Simulation summary

When CaCu2Si2 (calcium copper silicide) (I4/mmm, tetragonal) is calculated with PBEsol + Boltzmann transport (remark: the same calculation in r2SCAN missed its lab check), the phonon-limited resistivity at 673 K (along a) is 23.4 μΩ cm, the phonon-limited resistivity at 673 K (along c) is 16.5 μΩ cm and the phonon-limited resistivity at 673 K (averaged over directions) is 20.6 μΩ cm.

We ran rev-vdW-DF2 on r2SCAN+rVV10 geometries on the reaction Si-N + H2O → Si-OH + H-N of one molecule with one Si-N bond in a-SiOCN (11 at.% H, Si40O40N18C10H14 supercell) (at one 1.72 Å bond picked as typical, with the attacked Si bonded to 2 O and 2 N, and the leaving N to 3 Si at angles of 122° and 127° to the bond) (remark: barely checked against measurements; the glass is a bond-switching model; probably about 0.2 eV too low, to judge by coupled cluster on molecules; the attacked bond doesn't fully break) and found that its transition-state energy (relative to the free gas and the empty glass) is 1.23 eV and its activation barrier (from the molecule's lowest state beside the bond) is 1.46 eV.

When the gas-phase dissociative ionization e⁻ + AlH2(OH) → AlH(OH)⁺ + H + 2 e⁻ is calculated with CCSD(T)//ωB97X-D3(BJ) (remark: not checked against measurements), the thermochemical threshold energy at 0 K is 10.65 eV.

We ran ωB97M-V//PBE0-D3(BJ) in PySCF on the gas-phase reaction AlMe2Ph → AlMe2 + Ph (remark: not checked against measurements) and found that its bond dissociation enthalpy at 298 K is 402.5 kJ/mol.

We ran rev-vdW-DF2 on adsorbed Mo(CO)6 on clean TiN(100) (coverage 0.86 per nm², intact) (remark: the same calculation in r2SCAN+rVV10 missed its lab check) and found that its adsorption energy (negative if bound) is -1.10 eV.

When a pair made of a substitutional As atom and interstitial O in Si (charge +1, Cs symmetry, atom: the defect's O, with 2 Si as neighbours) is calculated with r2SCAN meta-GGA, the bond angle Si-O-Si is 161 degrees.

We ran RPBE//rev-vdW-DF2 on CH3CH(CH3)NC(CH3)O(a) → CH3C(CH3)NC(CH3)O(a) + H(a) on the Cu(111) facet and found that its activation barrier from the adsorbed reactant is 1.35 eV.

We ran ωB97X-D3(BJ) on gaseous WCl5(SMe2)⁺ (singlet, cation of: pentachloro(dimethyl sulfide)tungsten) and found that its zero-point energy is 2.355 eV.

When ring cleavage of surface-bound cyclo[C(CH)CH(O)CHCCCH] to give the open-chain species CHCCHCCCHCHO* on Ru(10-11) is calculated with rev-vdW-DF2 (remark: this method missed its lab check), the activation barrier from the adsorbed reactant is 1.00 eV.

We ran RPBE-D3(0) on r2SCAN+rVV10 geometries on one N2 molecule on freestanding N-doped porous graphene (pore of one missing six-atom ring, 6 substitutional N atoms at the rim) (remark: r2SCAN+rVV10 missed its lab check on the few such cases measured; partly strain, at r2SCAN+rVV10's lattice constant) and found that its energy relative to the free gas (at the transition state for passing through) is 0.50 eV and its barrier to pass through the sheet from its deepest physisorption well is 0.66 eV.

We ran HSE06+rVV10 on r2SCAN+rVV10 geometries on one Ni atom on a substrate-free 1H-MoS2 single layer with an isolated S vacancy in the upper atomic plane of S (remark: not checked against measurements) and found that its barrier to pass through the sheet from where it lands (from above) is 4.21 eV and its barrier to pass through the sheet from where it lands (from below) is 2.95 eV.

When the gas-phase reaction Ta(NEt2)5 → Ta(NHEt)(NEt2)4 + C2H4 is calculated with ωB97M-V//PBE0-D3(BJ) (remark: not checked against measurements), the activation enthalpy at 298 K (one step) is 288.3 kJ/mol, the Gibbs energy of activation at 298 K and 1 bar (one step) is 290 kJ/mol, the Gibbs energy of activation at 500 K and 1 bar (one step) is 291 kJ/mol and the Gibbs energy of activation at 700 K and 1 bar (one step) is 291 kJ/mol.

When the reaction [C6H5N]H* + AlMe2(OiPr) → [C6H5N]AlMe(OiPr)* + CH4 (AlMe2(OiPr) = isopropoxodimethylaluminium) at a full inhibitor layer of aniline (bound by aniline + OH* → C6H6N* + H2O; 4.5 per nm²), less one molecule per cell, on amorphous Al2O3 with 7.2 OH per nm² (1.11 nm² cell) is calculated with ωB97M-V//r2SCAN+rVV10 (remark: not checked against measurements; one patch of a glass that a learned potential made; the slab has a lower form), the transition-state energy (relative to the separated reactants) is 0.00 eV, the activation barrier (from the adsorbed state) is 1.19 eV, the reaction energy (from the separated reactants to the adsorbed products) is -1.43 eV and the reaction energy (from the separated reactants to the separated products) is -1.45 eV.

When the formation of Rh(CO)3* and CO* from Rh(CO)4* on the (111) facet of Rh already carrying 4.0 CO* per nm² (1.01 nm² cell) is calculated with rev-vdW-DF2 (remark: this method puts whole depositions too far uphill; a ligand is bound by another atom than usual), the reaction energy (each species adsorbed separately) is -0.50 eV.

When the band of the Si-I stretch of I bonded to Si (mixed with the skeletal bend at SiH2 bonded to I and O; one mode per cell) at the reacting site before the step O-SiH2I* + H2O → O-SiH2(OH)* + HI (earlier: SiH2I2 binds at O-H and loses I as HI) on α-cristobalite SiO2(101) with 4.9 single silanols per nm² (1.6 nm² cell) is calculated with r2SCAN+rVV10 (remark: not checked against measurements; less sure, as it couples to atoms that were held), the infrared intensity (per cell, field normal to the surface) is 4.9 km/mol.

When anatase TiO2 ((001) film strained 50% of the way to the lattice of SrRuO3, space group I41/amd) is calculated with DFT-LDA (remark: not checked against measurements), the strain energy relative to the stress-free cell is 17.0 meV per formula unit, the mean in-plane stress (positive if tensile) is 5.1 GPa and the imposed biaxial strain (positive if tensile) is 1.63 %.

We ran ωB97M-V/SMD//B3LYP-D4 with 12 explicit outer waters plus a DLPNO-CCSD(T) correction found without them on the aqueous deprotonation step [Ge(C3H2O4)(OH)3(H2O)]⁻ → [Ge(C3H2O4)(OH)4]²⁻ + H⁺ (ligand, in any protonation state: malonate) (remark: the same calculation in ωB97M-V/SMD missed its lab check; the method's mean absolute error on like measurements is 1.9 log units; a species often fell apart among outer waters) and found that its pKa at 25 °C is 4.1.

When protonation of adsorbed acac by CH3OH* to form Hacac* and CH3O* on Ir(211) (Hacac: acetylacetone (enol), acac: acetylacetonate) is calculated with harmonic transition-state theory on RPBE//rev-vdW-DF2, the log10 of the forward rate constant in s⁻¹ (200 °C, per site at unit coverages) is 6.3, the log10 of the forward rate constant in s⁻¹ (300 °C, per site at unit coverages) is 7.3, the log10 of the forward rate constant in s⁻¹ (400 °C, per site at unit coverages) is 8.0 and the log10 of the backward rate constant in s⁻¹ (300 °C, per site at unit coverages) is 8.2.

We ran HSE06 (partly with r2SCAN force constants) + T-matrix and Boltzmann transport on interstitial Cr in cubic AsB (neutral, 1e20 defects/cm³) (remark: the same calculation in r2SCAN missed its lab check; from a small supercell, whose images affect the defect strongly) and found that its reduction of the lattice thermal conductivity at 300 K is 92 % and its added thermal resistivity at 300 K is 7.4 m K/kW.

We ran r2SCAN meta-GGA on a Zn atom (bonded to 3 O; to 4 O without the defect; 3.89 Å from the defect) at an O vacancy holding two H (charge 0; as two H on metals; the missing O was bonded to 1 In and 2 Ga; nearest metals Ga at 2.1 Å, Ga at 2.4 Å, In at 2.5 Å, Ga at 2.9 Å and Ga at 3.3 Å) in amorphous mixed oxide of indium, gallium and zinc in the atomic proportions 1:4:1 (remark: such values missed their lab check; a learned potential made the glass) and found that its quadrupole coupling C_Q of ⁶⁷Zn is 40.7 MHz and its field-gradient asymmetry η is 0.74.

When Cu migration by the vacancy mechanism in MoC (P-6m2) (on C's site, paired with a vacancy of C) is calculated with r2SCAN meta-GGA, the Bader charge of Cu (at the transition state) is -0.50 e, the magnetic moment of Cu (at the transition state) is 0.0 μB, the relaxation volume (at the transition state) is 10.6 Å³, the shortest Cu-Mo distance (at the transition state) is 2.30 Å and the shortest Cu-C distance (at the transition state) is 2.83 Å.

When monolayer MoSe2 on monolayer WSe2 in the antiparallel AbA CbC configuration (sites lettered from the bottom, anions in capitals, strained to a common lattice, in an applied vertical field D/ε0, positive upward, atoms held fixed) is calculated with HSE06 on r2SCAN+rVV10 geometries (remark: not checked against measurements), the calculated band gap at -2 V/nm is 1.464 eV, the calculated band gap at 0 V/nm is 1.697 eV and the calculated band gap at 2 V/nm is 1.862 eV.

When ruthenium atoms randomly occupying rhodium lattice sites in Rh-Al compound RhAl (Pm-3m, cubic) (2.8 per 100 lattice sites, or 6% of the Rh sites) is calculated with GGA-PBEsol, the root-mean-square displacement of the atoms from their lattice sites is 0.01 Å and the largest principal strain against the perfect crystal at equal volume (in any cell, uncertain by up to 2 points) is 0.1 %.

When gaseous SbCl3(thf) (thf: tetrahydrofuran) is calculated with PBE0-D3(BJ), the shortest Sb-Cl distance (centre to ligand) is 2.353 Å, the longest Sb-Cl distance (centre to ligand) is 2.367 Å, the Sb-O distance (centre to ligand) is 2.714 Å, the intrinsic atomic orbital charge on the central Sb is 1.10 e and the Bader charge on the central Sb is 1.66 e.

When Si–N bond cleavage in Si(NH2)2F-N(SiH3)2 (silicon nitride cluster model) via acid hydrolysis with aqueous H3O⁺ (3 further explicit waters, etchant at 1 mol/L, associative path) is calculated with ωB97M-V/SMD//B3LYP-D4 (remark: this method missed its lab check), the Gibbs energy of the reactant complex relative to the separated reactants (25 °C) is 10.3 kJ/mol, the Gibbs energy of the first transition state relative to the separated reactants (Si-O forms, 25 °C) is 22.1 kJ/mol, the Gibbs energy of the first intermediate relative to the separated reactants (adduct, 25 °C) is -3.1 kJ/mol, the Gibbs energy of the second transition state relative to the separated reactants (H transfer, 25 °C) is 7.8 kJ/mol, the Gibbs energy of the second intermediate relative to the separated reactants (adduct, 25 °C) is 3.2 kJ/mol and the Gibbs energy of the third intermediate relative to the separated reactants (adduct, 25 °C) is -57.4 kJ/mol.

When gaseous SiMe2(OH)⁺ (singlet, cation of: hydroxodimethylsilicon) is calculated with ωB97X-D3(BJ), the zero-point energy is 2.397 eV.

When a (201)-oriented surface of TiSi (titanium silicide) (Pnma, orthorhombic) (outer planes as cut: TiSi/Si/Si/TiSi at depths of 0.0/0.6/0.9/1.5 Å, axes: 6.5 × 3.6 × 5.0 Å) is calculated with RPBE//rev-vdW-DF2 (remark: not checked against measurements), the work function is 3.9 eV.

When an O atom (bonded to 1 Ga and 3 Zn; to 1 Ga and 2 Zn without the defect; 3.38 Å from the defect) at an O vacancy (charge 0; the missing O was bonded to 1 Ga and 3 Zn; nearest metals Ga at 1.6 Å, Zn at 1.8 Å, Zn at 2.5 Å, Zn at 2.7 Å and Ga at 3.6 Å) in amorphous Ga-Zn-O with Ga:Zn = 1:1 is calculated with r2SCAN meta-GGA (remark: not checked against measurements; a learned potential made the glass; with the core hole its sign may differ), the initial-state O 1s binding-energy shift (relative to its element's mean in the defect-free film) is 0.38 eV and the initial-state O 1s binding-energy shift (relative to the same atom without the defect) is 0.28 eV.

When an In atom (bonded to 5 O at 2.09 to 2.23 Å) in amorphous mixed oxide of indium, gallium and zinc in the atomic proportions 10:1:1 (defect-free, quenched sample 4) is calculated with HSE06 on r2SCAN geometries (remark: such values missed their lab check, which had only other elements; a learned potential made the glass; the sign means little, as η is near 1), the quadrupole coupling C_Q of ¹¹⁵In is 138 MHz.

When ZnF⁻ formation by electron attachment to gas-phase ZnHF with loss of a neutral hydrogen atom is calculated with r2SCAN-D4//ωB97X-D3(BJ) (remark: not checked against measurements), the thermochemical threshold energy at 0 K is 1.53 eV.

When a two-atom system of uncharged As and Sr in free space (lowest electronic state found, head-on collision, by centre-of-mass energy) is calculated with scalar-relativistic ωB97M-V (remark: not checked against measurements), the distance of closest approach (at 1 eV) is 2.149 Å, the distance of closest approach (at 3 eV) is 1.979 Å, the distance of closest approach (at 10 eV) is 1.709 Å, the distance of closest approach (at 30 eV) is 1.423 Å, the distance of closest approach (at 100 eV) is 1.119 Å and the distance of closest approach (at 300 eV) is 0.850 Å.

We ran scalar-relativistic MP2 on a two-atom system of uncharged Na and Mo in free space (lowest electronic state found, relative to the separate atoms) (remark: not checked against measurements) and found that its interaction energy (0.25 Å apart) is 5389.5 eV, its interaction energy (0.3 Å apart) is 3508.3 eV, its interaction energy (0.35 Å apart) is 2400.8 eV, its interaction energy (0.4 Å apart) is 1716.1 eV, its interaction energy (0.45 Å apart) is 1263.1 eV and its interaction energy (0.5 Å apart) is 935.3 eV.